We ran r2SCAN on BaNi$_{2}$P$_{2}$ [#139] and found that its magnitude of C$_{Q}$(Ni) is 4.56 MHz, its highest pure quadrupole resonance frequency of nickel is 2.28 MHz, its EFG V$_{zz}$ (P) is 0.93 ×10²¹ V/m² and its phosphorus electric field gradient (EFG) asymmetry parameter is 0.00. We ran r2SCAN on Rb$_{2}$CaHf$_{3}$O$_{8}$ [#160] and found that its magnitude of C$_{Q}$(Hf) is 2714 MHz and its highest pure quadrupole resonance frequency of hafnium is 579 MHz. We ran r2SCAN on CaLa$_{2}$Cu [#123] and found that its magnitude of C$_{Q}$(La) is 31.4 MHz, its highest pure quadrupole resonance frequency of lanthanum is 6.73 MHz, its EFG V$_{zz}$ (Cu) is 0.71 ×10²¹ V/m², its copper electric field gradient (EFG) asymmetry parameter is 0.00, its magnitude of C$_{Q}$(Cu) is 3.79 MHz and its highest pure quadrupole resonance frequency of copper is 1.89 MHz. When KHo$_{2}$CuSe$_{4}$ [#63] is calculated with r2SCAN+rVV10, the magnitude of C$_{Q}$(Cu) is 14.0 MHz and the highest pure quadrupole resonance frequency of copper is 7.83 MHz. When Sr$_{2}$Au$_{5}$Ga$_{4}$ [#69] is calculated with r2SCAN, the magnitude of C$_{Q}$(Ga) is 26.7 MHz and the highest pure quadrupole resonance frequency of gallium is 14.7 MHz. When CsMnF$_{4}$·2H$_{2}$O [#15] is calculated with r2SCAN+U, the magnitude of C$_{Q}$(Mn) is 39.7 MHz, the highest pure quadrupole resonance frequency of manganese is 11.9 MHz, the EFG V$_{zz}$ (O) is -13.4 ×10²¹ V/m², the oxygen electric field gradient (EFG) asymmetry parameter is 0.74, the magnitude of C$_{Q}$(O) is 8.31 MHz and the highest pure quadrupole resonance frequency of oxygen is 2.29 MHz. When MnGeSe$_{3}$ [#148] is calculated with r2SCAN+rVV10, the magnitude of C$_{Q}$(Ge) is 27.4 MHz, the highest pure quadrupole resonance frequency of germanium is 4.57 MHz, the EFG V$_{zz}$ (Se) is 24.2 ×10²¹ V/m² and the selenium electric field gradient (EFG) asymmetry parameter is 0.23. We ran r2SCAN+U on Cu$_{2}$OF$_{2}$ [#70] and found that its magnitude of C$_{Q}$(O) is 2.69 MHz, its highest pure quadrupole resonance frequency of oxygen is 0.807 MHz, its EFG V$_{zz}$ (F) is -8.46 ×10²¹ V/m² and its fluorine electric field gradient (EFG) asymmetry parameter is 0.32.